{"compound": "4H-SiC", "system": "complex of magnesium on the silicon site and a carbon-on-silicon antisite defect, ground-state configuration in each charge state", "method": "HSE", "remark": "the spin is unsure; not checked against measurements", "formation energy change ΔE_form of the defect in charge state 0 for a -1.5% hydrostatic change in cell volume [meV]": 56, "formation energy change ΔE_form of the defect in charge state 0 for a +1.5% hydrostatic change in cell volume [meV]": -63, "strain-induced shift in formation energy under -2% in-plane biaxial strain on (001), charge state q = 0 [meV]": 139, "strain-induced shift in formation energy under +2% in-plane biaxial strain on (001), charge state q = 0 [meV]": -311, "ΔE_form (-1% strain, uniaxial stress ∥ [100], q = 0, most stable orientation) [meV]": -77, "ΔE_form (+1% strain, uniaxial stress ∥ [100], q = 0, most stable orientation) [meV]": -119}